Calculated properties

amorphous In-Ga-Zn oxide (In:Ga:Zn = 1:1:4), Zn atom (bonded to 3 O and 1 H; to 4 O without the defect; 1.69 Å from the defect) at an O vacancy holding two H (charge +2; as one H on metal and a hydroxyl; the missing O was bonded to 1 In and 3 Zn; nearest metals Zn at 1.9 Å, Zn at 2.0 Å, Zn at 2.4 Å, In at 2.6 Å and Ga at 3.1 Å) by r²SCAN (remark: not checked against measurements; a learned potential made the glass; without the cell's charged background, about 0.2 eV higher per unit of positive charge; with the core hole its sign may differ) → initial-state Zn 1s binding-energy shift (relative to its element's mean in the defect-free film) 1.03 eV, initial-state Zn 1s binding-energy shift (relative to the same atom without the defect) 0.95 eV
substrate-free HfO2 film 2 cation layers thick, cut parallel to the (001) plane of the monoclinic P21/c crystal, in-plane lattice relaxed, with areas as cut, bare by r2SCAN on r2SCAN+rVV10 geometries (remark: not checked against measurements; the film left that phase as it relaxed, and what it became depends on the search) → excess energy per surface area (mean of both faces, relative to the crystal) 0.910 J/m², energy relative to the bulk monoclinic (P21/c) phase 748.8 meV per cation, magnitude of the difference between its faces' vacuum levels 0.00 eV
gaseous Cu(acac)2, name: bis(acetylacetonato)copper by B2GP-PLYP-D3(BJ)//ωB97X-D3(BJ) (remark: not checked against measurements) → vertical ionization energy 8.35 eV, vertical electron affinity 0.96 eV, adiabatic electron affinity 1.77 eV, anion vertical detachment energy 3.02 eV
La6Pd13Zn4 (space group Im-3m), r2SCAN structure by r2SCAN+SOC + Boltzmann transport with a constant relaxation time (remark: the same calculation in r2SCAN missed its lab check on Hall coefficients for a constant mean free path) → ordinary weak-field Hall coefficient at 295 K (negative if electron-like) 7.46 ×10⁻¹⁰ m³/C
amorphous Ga2O3, H atom (neighbours Ga at 1.56 Å (which has 2 O); nearest O at 2.41 and 2.59 Å) at an O vacancy holding one H (charge 0; as H on metal; the missing O was bonded to 3 Ga; nearest metals Ga at 1.1 Å, Ga at 1.8 Å, Ga at 3.0 Å, Ga at 3.5 Å and Ga at 3.7 Å) by r²SCAN (remark: a learned potential made the glass; this form is never the stable one in HSE06) → net s spin on the atom (in its PAW sphere) 0.081 electrons
CoSi (space group No. 198), unsupported nanowire of diameter 0.81 nm with its axis along [110], made, 30 atoms per repeat, as Co15Si15 by r²SCAN (remark: this method missed its lab check on elements' work functions; magnetic here, unlike the bulk, perhaps spuriously) → work function 4.56 eV
Li2ZnSi (space group No. 194), r2SCAN structure by r2SCAN + Boltzmann transport with a constant mean free path (remark: this method missed its lab check; the bands' parts of the mean Hall coefficient nearly cancel, so unequal scattering could change even its sign; so anisotropic that a polycrystal's value can lie far from the mean) → apparent carrier density from the size of the mean Hall coefficient at 295 K 0.948 ×10²² cm⁻³, Hall mobility at 295 K per nm of mean free path 1.50 cm²/(V s)
gas-phase dissociative electron attachment e⁻ + THF → C4H7O (SMILES [CH]1CCCO1) + H⁻, parent molecule: tetrahydrofuran by CCSD(T)//ωB97X-D3(BJ) (remark: not checked against measurements) → thermochemical threshold energy at 0 K 3.23 eV
Al(N(CH3)2)(acac)_ads → Al(N(CH3)2)_ads + acac_ads on an Al3Sc(111) slab with a mixed Al/Sc surface layer, acac: acetylacetonate by RPBE//rev-vdW-DF2 (remark: this method puts whole depositions too far uphill) → reaction energy (each species adsorbed separately) 0.18 eV
PCl3 adsorbed at the fluorinated (0001) face of α-Al2O3, 15.3 bridging F per square nanometre, coverage 0.73 per nm², intact by r2SCAN+rVV10 → deformation energy of the surface 0.00 eV, deformation energy of the adsorbate 0.00 eV, interaction energy of the deformed adsorbate and surface -0.31 eV, nonlocal dispersion term of the adsorption energy -0.25 eV, zero-point energy change on adsorption 0.01 eV, highest harmonic wavenumber of the adsorbate 503 cm-1
O(ads) on Mo(110) with an existing (CH3)3CN coverage of 2.9 nm⁻², 1.75 nm² cell by RPBE//rev-vdW-DF2 (remark: the same calculation in rev-vdW-DF2 missed its lab check on clean surfaces) → formation energy (against H2O(g) and H2(g)) -1.38 eV
amorphous indium gallium zinc oxide with an atomic ratio of In:Ga:Zn = 1:1:2, Ga atom (bonded to 6 O; 3.61 Å from the defect) at an O vacancy (charge +2; the missing O was bonded to 1 In, 1 Ga and 2 Zn; nearest metals Zn at 2.4 Å, In at 2.4 Å, Zn at 2.6 Å, Ga at 2.8 Å and Ga at 3.6 Å) by LAK on r2SCAN geometries (remark: such values missed their lab check; a learned potential made the glass; includes a lasting rearrangement of the glass) → quadrupole coupling C_Q of ⁷¹Ga 14.2 MHz